DFT results

At the r²SCAN level, YbZnIn (space group P6$_3$/mmc) shows an elastic constant (C11) of 129 GPa, an elastic constant (C12) of 36.4 GPa, an elastic constant (C13) of 30.0 GPa, an elastic constant (C33) of 64.5 GPa and an elastic constant (C44) of 37.2 GPa. According to r2SCAN+rVV10, Ba6Au2Al (space group Fmmm) has an elastic constant (C44) of 6.0 GPa, an elastic constant (C55) of 13.8 GPa and an elastic constant (C66) of 7.2 GPa. According to r2SCAN+rVV10, Nb$_2$CTeSe (space group P3m1) has an elastic constant (C11) of 233 GPa, an elastic constant (C12) of 45.3 GPa, an elastic constant (C13) of 21.2 GPa, an elastic constant (C33) of 71.4 GPa, an elastic constant (C44) of 23.3 GPa and an elastic constant (C14) of 0.6 GPa. At the r²SCAN level, MgRhIrGa (space group F-43m) shows an elastic constant (C11) of 310 GPa, an elastic constant (C12) of 133 GPa and an elastic constant (C44) of 110 GPa. At the r²SCAN level, SrAgAl (space group P2$_1$/c) shows an elastic constant (C46) of 3.6 GPa. At the r²SCAN level, CaZn$_2$ (space group P6$_3$/mmc) shows an elastic constant (C11) of 102 GPa, an elastic constant (C12) of 33.1 GPa, an elastic constant (C13) of 25.9 GPa, an elastic constant (C33) of 116 GPa and an elastic constant (C44) of 28.3 GPa. According to r²SCAN, Ca$_3$Ir$_2$Zn$_9$ (space group Immm) has an elastic constant (C11) of 141 GPa, an elastic constant (C12) of 42.6 GPa, an elastic constant (C13) of 71.3 GPa, an elastic constant (C22) of 108 GPa, an elastic constant (C23) of 45.8 GPa and an elastic constant (C33) of 104 GPa. At the r2SCAN+U level, Cu$_5$Mn$_2$(PO$_4$)$_4$(OH)$_2$ (space group P$\bar{1}$) shows an elastic constant (C11) of 171 GPa, an elastic constant (C12) of 85.5 GPa, an elastic constant (C13) of 87.0 GPa, an elastic constant (C22) of 169 GPa, an elastic constant (C23) of 81.8 GPa and an elastic constant (C33) of 151 GPa. At the r²SCAN level, ordered PdSn$_{0.5}$Si$_{0.5}$ (space group Pmn2$_1$) shows an elastic constant (C11) of 146 GPa, an elastic constant (C12) of 113 GPa, an elastic constant (C13) of 117 GPa, an elastic constant (C22) of 189 GPa, an elastic constant (C23) of 103 GPa and an elastic constant (C33) of 192 GPa. According to r²SCAN, FrIrO$_3$ (space group P6$_3$/mmc) has an elastic constant (C11) of 45.0 GPa, an elastic constant (C12) of 22.4 GPa, an elastic constant (C13) of 10.7 GPa, an elastic constant (C33) of 268 GPa and an elastic constant (C44) of 6.5 GPa. According to r²SCAN, SrZn(AsO$_4$)(OH) (space group P2$_1$2$_1$2$_1$) has an elastic constant (C11) of 153 GPa, an elastic constant (C12) of 46.0 GPa, an elastic constant (C13) of 55.6 GPa, an elastic constant (C22) of 98.7 GPa, an elastic constant (C23) of 43.3 GPa and an elastic constant (C33) of 178 GPa. According to r²SCAN, Na$_3$Mg$_2$SbO$_6$ (space group C2/m) has an elastic constant (C46) of -0.7 GPa. At the r²SCAN level, Mg2Ga5Al2 (space group P-1) shows an elastic constant (C45) of -0.6 GPa, an elastic constant (C46) of -0.7 GPa and an elastic constant (C56) of -6.9 GPa. According to r²SCAN, Bi$_2$SiO$_5$ (bismuth metasilicate) (space group C2/c) has an elastic constant (C11) of 68.5 GPa, an elastic constant (C12) of 7.5 GPa, an elastic constant (C13) of 44.6 GPa, an elastic constant (C22) of 136 GPa, an elastic constant (C23) of 29.0 GPa and an elastic constant (C33) of 79.3 GPa. According to r2SCAN+rVV10, C15H10KNO5 (space group P21) has an elastic constant (C11) of 46.0 GPa, an elastic constant (C12) of 14.3 GPa, an elastic constant (C13) of 22.3 GPa, an elastic constant (C22) of 32.6 GPa, an elastic constant (C23) of 14.5 GPa and an elastic constant (C33) of 39.2 GPa. According to r²SCAN, BaCa$_6$Mg$_2$ (space group C2/m) has an elastic constant (C46) of 0.5 GPa.